Compound & Space group & Functional & Bulk modulus [GPa] \\
\hline
Ni$_2$Sc$_2$Si & Immm & SevenNet-l3i5 (machine-learned potential) & 138 \\
SnInAgO$_4$ & I$\bar{4}$ & SevenNet-0 (machine-learned potential) & 48 \\
CrSbF$_6$ & R$\bar{3}$ & PBEsol0 & 11 \\
Mg2Pb3S3Se2 & R-3m & PET-MAD-S 1.6 (machine-learned potential) & 58 \\